{"compound": "amorphous 2:1:1 indium-gallium-zinc oxide", "system": "Ga atom (neighbours O at 1.88, 1.89, 1.99 and 2.23 Å; H at 1.64 Å; nearest metal Zn at 2.93 Å; 1.64 Å from the defect) at an O vacancy with one H 3.7 Å away (charge -1; as H on metal; the missing O was bonded to 1 In, 1 Ga and 1 Zn; the metals nearest to the vacant site are In at 2.2 Å, In at 2.6 Å, Ga at 3.3 Å, Zn at 3.6 Å and Ga at 3.8 Å)", "method": "r2SCAN meta-GGA", "remark": "such values missed their lab check; a learned potential made the glass; it may ionize in a larger cell; metals trap two of the electrons, and in HSE06 such forms are almost never as stable as charge +1; includes a lasting rearrangement of the glass", "C_Q (e²qQ/h) of ⁷¹Ga [MHz]": -25.4, "asymmetry parameter η of the electric field gradient tensor": 0.66}
{"compound": "LiF(100) slab", "system": "ligand transfer F* + SiFCl3 → Cl* + SiF2Cl2, which hands Cl to a top Li atom (originally bonded to 5 F), 1.18 nm² surface cell", "method": "HSE06-D3(BJ)//r2SCAN+rVV10", "remark": "r2SCAN+rVV10 missed its lab check on barriers; a lower path may exist; the saddle may be that of another motion", "intrinsic barrier from the adsorbed state [eV]": 0.80, "transition-state energy relative to the separated reactants [eV]": 0.20, "Ea,rev (from the adsorbed products) [eV]": 0.99, "overall energy barrier, desorption included (largest energy rise from any state to any later state) [eV]": 0.80}
{"compound": "α-aluminium oxide", "space_group": "#167", "system": "carbon at the aluminum position neighboring silicon at the aluminum position, charge +1, spin 1/2, about C3 symmetry, nucleus: Al with 6 O at 1.80 to 2.14 Å, 3.12 Å from the atom with the most spin, mean of 3 alike", "method": "r2SCAN on HSE06 geometries", "aluminum-27 nuclear quadrupole coupling eQV_zz/h [MHz]": 6.31, "local spin population from Voronoi analysis [electrons]": 0.007}
{"compound": "Si(001)-2×1 topped by a layer of Ge and otherwise clean", "system": "reaction SiHCl* → SiH* + Cl* (decomposition of an adsorbed fragment; the group's Cl moves to a surface Ge atom that is two bonds from its site) bridging the two atoms of one dimer (Ge and Ge), 2.36 nm² supercell", "method": "RPBE//r2SCAN+rVV10", "remark": "r2SCAN+rVV10 missed its lab check on barriers; other bonds change too", "activation energy [eV]": 1.18, "reverse activation energy [eV]": 0.63}
{"compound": "3C-silicon carbide", "system": "platinum at the silicon position, 3C polytype, charge 0, spin 1, about Cs symmetry, nucleus: Pt with 4 C at 2.04 to 2.05 Å, part of the defect and with the most spin", "method": "r2SCAN on HSE06 geometries", "remark": "transition-metal guests' couplings missed their lab check; the ground state is unsure; the orbital term is left out, and may be large; in a test radical the isotropic part was over 25% off the all-electron value", "anisotropic ¹⁹⁵Pt hyperfine coupling constant b (A∥ = a + 2b) [MHz]": -82.7}
{"compound": "cubic Y2O3", "space_group": "Ia-3", "system": "N on O's site next to a vacancy of Y, charge -1, spin 1/2, on the Y site with 6 O at a mean 2.28 Å, about C1 symmetry, nucleus: N with 1 O at 1.38 Å and 2 Y at 2.41 to 2.55 Å, part of the defect and with the most spin", "method": "HSE06 hybrid DFT", "remark": "this charge is never the stable one", "l = 1 component of the spin population in the atom's PAW sphere [electrons]": 0.464}
{"compound": "hexagonal N₆Ta₅", "space_group": "#193", "system": "silicon at the tantalum position, lowest-energy inequivalent site", "method": "RPBE on r2SCAN geometries", "remark": "not checked against measurements", "solution energy of Si relative to bulk Si and bulk Ta [eV]": 1.86}
{"compound": "amorphous indium-zinc oxide (1:2 In:Zn)", "system": "Zn atom (bonded to 3 O and 1 H; to 4 O without the defect; 1.73 Å from the defect) at an O vacancy holding two H (charge 0; as two H on metals; the missing O was bonded to 2 In and 2 Zn; nearest metals In at 2.1 Å, Zn at 2.2 Å, Zn at 2.4 Å, In at 2.8 Å and Zn at 3.0 Å)", "method": "r2SCAN meta-GGA", "remark": "not checked against measurements; a learned potential made the glass; includes a lasting rearrangement of the glass; with the core hole its sign may differ", "Zn 1s binding energy shift in the initial-state approximation, relative to the Zn mean in the pristine film [eV]": 0.56, "initial-state chemical shift of the Zn 1s XPS binding energy from the same atom's defect-free value [eV]": -0.12}
{"compound": "bare (110) surface of RuO₂", "system": "ordered monolayer of the amine C12H27N (R-NH2 → RNH2*, R = dodecyl)", "method": "BEEF-vdW on rev-vdW-DF2 geometries", "remark": "not checked against measurements; r2SCAN+rVV10's magnetism here may be an artefact; a small difference, which magnifies errors; at one density or more, not every molecule is bonded to the surface; at one density or more, without spin, though the layer may be magnetic", "differential reaction energy per molecule from 3.40 to 5.10 molecules/nm² (negative = favorable) [eV]": -1.3}
{"compound": "the gas-phase oxidative addition IrCl3 + SiH2Cl2 → Ir(SiH2Cl)Cl4", "method": "CCSD(T)//ωB97X-D3(BJ)", "remark": "the same calculation in ωB97M-V missed its lab check on activation energies; a large T1 diagnostic; strong spin-orbit coupling is left out; its basis overbinds saddles with such heavy atoms, so the barrier is probably too low", "TS enthalpy relative to isolated reactants (triplet surface, T = 298 K) [kJ mol⁻¹]": 1.0}
{"compound": "gas-phase reaction MoO₂I₂ + H₂O₂ → MoO₂(OOH)I + HI", "method": "r2SCAN-D4//ωB97X-D3(BJ)", "remark": "the same calculation in ωB97M-V missed its lab check on transition metals' reaction enthalpies", "ΔH of reaction at 298 K [kJ mol⁻¹]": 5.5}
{"compound": "SiH₃SiH₂SiH₂(ads) on NiSi₂(111) (Si-term., 1.7 PF₃/nm² preadsorbed)", "system": "surface cell area 1.15 nm²", "method": "RPBE//rev-vdW-DF2", "remark": "the same calculation in rev-vdW-DF2 missed its lab check on clean surfaces; an adsorbed state may be short-lived", "ΔE_form (ref. SiH₄(g) and H₂(g)) [eV]": -0.14}
{"compound": "3-atom tin nucleus on the clean NiAl(110) surface", "system": "energetically preferred 3D or upright adsorption geometry", "method": "r2SCAN+rVV10", "d_min(Sn-Sn) in the cluster [Å]": 2.81, "shortest distance to a surface Ni atom [Å]": 2.49, "total Bader charge of the cluster [e]": -0.06, "cluster-projected net spin moment, Hirshfeld scheme [μ_B]": 0.2, "adhesion energy of the cluster to the support, without cluster relaxation energy (positive = attractive) [eV]": 5.17}
{"compound": "monoclinic hafnium dioxide", "system": "lutetium at the hafnium position neighboring titanium at the hafnium position, charge +1, spin 1, about C1 symmetry, nucleus: Ti with 7 O at 1.82 to 2.22 Å, part of the defect, 2.08 Å from the atom with the most spin", "method": "HSE06 hybrid DFT", "remark": "transition-metal guests' couplings missed their lab check; much of the isotropic part may be the PAW potential's error; the orbital term is left out, and may be large", "principal value of A(⁴⁷Ti) with the smallest magnitude [MHz]": 1.46, "principal value of A(⁴⁷Ti) with the second-largest magnitude [MHz]": 1.76, "⁴⁷Ti principal hyperfine coupling constant (largest in magnitude) [MHz]": 1.92, "core-polarization contribution to the ⁴⁷Ti isotropic hyperfine coupling [MHz]": -0.93}
{"compound": "cubic Ta (tantalum metal)", "space_group": "#229", "system": "sulfur at an interstitial site, ground-state configuration, S adjacent to 6 Ta, S₂ gas as the S reservoir", "method": "PBEsol on rescaled r2SCAN geometries", "remark": "not checked against measurements", "solution energy without ZPE correction [eV]": -0.97, "zero-point-corrected dissolution energy (zero-point term from r²SCAN) [eV]": -0.91}
{"compound": "tetragonal rutile stannic oxide", "system": "platinum at the tin position, charge +1, spin 1/2, about D2h symmetry", "method": "PBEsol on HSE06 geometries", "net unpaired spin on all oxygen atoms combined [electrons]": 0.64, "net unpaired spin on all platinum atoms combined [electrons]": 0.37, "net unpaired spin on all tin atoms combined [electrons]": -0.01}
{"compound": "Ge interstitial in a-ZrO₂", "system": "charge state q = 0, lowest-energy site per supercell, averaged over supercells", "method": "r2SCAN meta-GGA", "remark": "not checked against measurements; a learned potential made the glass; charge or spin leaves the guest in some cells", "solution energy with bulk germanium as the reference state [eV]": 2.44, "E_sol (ref. free Ge atom) [eV]": -1.44}
{"compound": "tetragonal N₂TaTi", "space_group": "#141", "system": "silicon at the tantalum position, ordered alloy", "method": "PBEsol on r2SCAN geometries", "remark": "not checked against measurements", "solution energy of Si relative to bulk Si and bulk Ta [eV]": 2.05}
{"compound": "tetragonal Ta₂Si (ditantalum silicide)", "space_group": "#140", "system": "isolated 1.17 nm thick (101) slab, atomic layers: 18, termination: Ta on Si (both faces), unrelaxed first interlayer spacing: 0.34 Å, temperature: 300 K, current direction: [11̄1̄]", "method": "RPBE on rescaled r2SCAN geometries", "remark": "not checked against measurements", "Sharvin conductance per width GSh/W at a Fermi-level offset of -0.2 eV [G₀/nm]": 4.63, "Sharvin conductance per width GSh/W at a Fermi-level offset of -0.1 eV [G₀/nm]": 4.41, "Sharvin conductance per width GSh/W at a Fermi-level offset of +0.1 eV [G₀/nm]": 4.20, "Sharvin conductance per width GSh/W at a Fermi-level offset of +0.2 eV [G₀/nm]": 4.54}
{"compound": "Pca2₁ Hf₀.₅Zr₀.₅O₂ with 6.25% Al on cation sites and 3.12% Cl on anion sites", "system": "zero stress, one Hf₁₅Zr₁₅Al₂O₆₂Cl₂ special quasirandom structure (SQS)", "method": "r2SCAN+rVV10", "density [g/cm^3]": 7.884, "effective IR-active phonon frequency [cm⁻¹]": 295}
{"compound": "amorphous SiO₂ with a surface OH density of 4.1 nm⁻²", "system": "band of the O-H stretch of hydrogen-bonded OH bonded to Si (one mode per cell) at the reacting site after the step O-H* + (O)2Hf(C5H5)(NMe2)* → (O)3Hf(C5H5)* + HNMe2 (earlier: HfCp(NMe2)3 binds at O-H and loses NMe2 as HNMe2, then the grafted group loses NMe2 as HNMe2 to another O-H), cell area 1.5 nm²", "method": "r2SCAN+rVV10", "remark": "such values missed their lab check in r2SCAN+rVV10; one small patch, and a learned potential made the glass; the product may have lower forms", "harmonic wavenumber [cm⁻¹]": 3669, "harmonic wavenumber with deuterium substituted for hydrogen [cm⁻¹]": 2674}
{"compound": "MoCl4 adsorbed on Mo/Si-terminated tetragonal MoSi2(110)", "method": "detailed balance with unit sticking on RPBE//rev-vdW-DF2", "remark": "the same calculation in rev-vdW-DF2 missed its lab check on binding energies", "common logarithm of the desorption rate coefficient k_des in s⁻¹ at 200 °C": -13.4, "common logarithm of the desorption rate coefficient k_des in s⁻¹ at 300 °C": -7.8, "common logarithm of the desorption rate coefficient k_des in s⁻¹ at 400 °C": -4.0}
{"compound": "amorphous In-Zn oxide (In:Zn = 5:1)", "system": "O atom (bonded to 4 In; 3.42 Å from the defect) at interstitial H (charge -1; as H on metal; nearest metals In at 1.8 Å, In at 2.1 Å, In at 2.8 Å, In at 3.1 Å and In at 3.2 Å)", "method": "r2SCAN meta-GGA", "remark": "not checked against measurements; a learned potential made the glass; usually not the lowest form at this charge; without the cell's charged background, about 0.2 eV higher per unit of positive charge; with the core hole its sign may differ", "O 1s binding energy shift in the initial-state approximation, relative to the O mean in the pristine film [eV]": -0.24, "initial-state chemical shift of the O 1s XPS binding energy from the same atom's defect-free value [eV]": -0.02}
{"compound": "Ga-on-As substitution close to the Al₂O₃/In₀.₅Ga₀.₅As(110) heterointerface", "system": "In₀.₅Ga₀.₅As side of interface 2 (lower (110) face, against Al₂O₃), 9.1 Å deep, coordinated by 2 Ga + 2 In", "method": "TASK", "remark": "one site in one model; the same calculation in HSE06 missed its lab check", "effective correlation energy U for defect charge q = +1 [eV]": 0.18, "effective correlation energy U for defect charge q = 0 [eV]": 0.62, "effective correlation energy U for defect charge q = -1 [eV]": 0.26}